Formula	Method	Remark	Result
Pm-3m Ca3PN(100) covered by P63/mmc Ru(0001), lattice match 3	r2SCAN+rVV10	this method failed a lab check: work of separation	work per unit area to separate the interface into two free surfaces 2.02 J/m2
P-6m2 WN(10-12) on Cmc21 SrBi2Ta2O9(100)	r2SCAN+rVV10	this method failed a lab check: work of separation	work per unit area to separate the interface into two free surfaces 3.80 J/m2
Pnma InSbS3(001) covered by Fm-3m Cu(110)	r2SCAN+rVV10	this method failed a lab check: work of separation	work per unit area to separate the interface into two free surfaces 1.33 J/m2
P6/mmm BaAg5(0001) covered by Pm-3m BaMoO3(111)	r2SCAN+rVV10	-	work per unit area to separate the interface into two free surfaces 1.90 J/m2; smallest cross-interface atomic separation 2.58 angstrom; interfacial contact potential 0.780 eV
I4/mmm MoSi2(110) covered by P63/mmc TaS2(0001)	r2SCAN+rVV10	-	work per unit area to separate the interface into two free surfaces 1.37 J/m2; smallest cross-interface atomic separation 2.33 angstrom; interfacial contact potential 2.01 eV
P21/c Ba2TiO4(001) covered by P63/mmc Sr(0001)	r2SCAN+rVV10	this method failed a lab check: work of separation	work per unit area to separate the interface into two free surfaces 0.706 J/m2
Fd-3m YNi2(111) covered by Fm-3m Pt(111), lattice match 2	r2SCAN+rVV10	-	work per unit area to separate the interface into two free surfaces 5.44 J/m2; smallest cross-interface atomic separation 2.61 angstrom; interfacial contact potential 2.45 eV
P-3m1 Ge2Sb2Te5(0001) covered by Fm-3m MgO(100)	r2SCAN+rVV10	-	work per unit area to separate the interface into two free surfaces 0.324 J/m2; smallest cross-interface atomic separation 3.39 angstrom; interfacial dipole -0.0629 eV